Computed values

## (111) B2 ZrPd surface (#221), Pd-terminated, with Zr beneath
r²SCAN results
electron work function: 3.76 eV

## grossite (CaAl₄O₇), (110) slab, O-terminated, with Al beneath
r²SCAN results
Δz of surface O (positive away from the slab center): 0.03 angstrom